DFT results

formula & symmetry & system & theory & result \\
\hline
Fe8Rh7Ag & Pm-3m & (210) surface & r2SCAN & γ$_{surf}$ 2.14 J/m2 \\
monoclinic Li2 Nb1 O6 Ru1(121) slab & P2/c, No. 13 & - & r2SCAN & γ$_{surf}$ 0.87 J/m2 \\
triclinic Cd1 Na4 O3(111) slab & P-1, No. 2 & - & r²SCAN+rVV10 & γ$_{surf}$ 0.63 J/m2 \\
rhombohedral Ag3 N1 O3 Se1 & R3c, No. 161 & - & HSE06 & calculated direct band gap 2.23 eV; mass density 6.14 g/cm^3; decomposition energy (negative if stable) 334 meV per atom \\